DFT results

According to r2SCAN, an O atom (bonded to 3 In; 2.77 Å from the defect) at an O vacancy (charge +2; the missing O was bonded to 3 In and 1 Zn; nearest metals In at 2.3 Å, In at 2.3 Å, In at 2.6 Å, Zn at 2.7 Å and In at 3.3 Å) in a-InZnO (In:Zn = 2:1) (remark: not checked against measurements; a learned potential made the glass; includes a lasting rearrangement of the glass; without the cell's charged background, about 0.2 eV higher per unit of positive charge; with the core hole its sign may differ) has an initial-state O 1s binding-energy shift (relative to its element's mean in the defect-free film) of 0.09 eV and an initial-state O 1s binding-energy shift (relative to the same atom without the defect) of 0.19 eV.